Computed values

formula & space group & case & theory & remark & result \\
\hline
CaLiN & P42/mmc & - & HLE16 & - & average ε_∞ 4.949; direction-averaged n(0) 2.225; linear birefringence (e-ray index minus o-ray index) 0.159 \\
NaLi5H4At2 & C222 & - & GGA-PBEsol & - & average ε_∞ 4.969; direction-averaged n(0) 2.229 \\
CdHfMg5O8 & Immm & - & HLE16 & - & average ε_∞ 3.103; direction-averaged n(0) 1.762 \\
NaRhSe2 & P-3m1 & - & EV93 & doubtful & average ε_∞ 12.37; direction-averaged n(0) 3.517 \\
Cd2Zn3S3Se2 & Imm2 & +2% biaxial strain in the (010) plane & GGA-PBEsol & doubtful & average ε_∞ 6.904; direction-averaged n(0) 2.627 \\
Cd2Zn3S2Se3 & Imm2 & +1% biaxial strain in the (001) plane & GGA-PBEsol & doubtful & average ε_∞ 7.176; direction-averaged n(0) 2.679 \\
Bi7SbO12 & P1 & - & GGA-PBEsol & - & average ε_∞ 5.837; direction-averaged n(0) 2.416 \\
GeLi2SSe3Th & Pm & - & GGA-PBEsol & - & average ε_∞ 9.130; direction-averaged n(0) 3.022 \\